Simulation summary

| Crystal | Symmetry | System | Functional | Remark | Result |
|---|---|---|---|---|---|
| TiSi | - | thin (100)-oriented layer, ~11 Å thick, outermost Ti replaced by Hf | DFT (PBEsol) | - | vacuum work function 3.61 eV |
| 1T-TiSe2 | P-3m1 | - | DFT-LDA | doubtful: it includes the strain energy of another functional's geometry | formation energy from the elements -1.15 eV per atom |
| ordered In0.5Ga0.5P | R-3m, No. 166 | neutral P vacancy defect, 28-atom cell, chemical potentials of the pure elements | r2SCAN meta-GGA | - | ΔEf -0.51 eV |
| YInN2 | P4/mmm, No. 123 | neutral antisite In on the Y sublattice, cell size N_atoms = 32 | DFT (PBE) | - | average outward displacement of the defect's nearest neighbors -0.012 angstrom; largest host-atom relaxation distance 0.064 angstrom |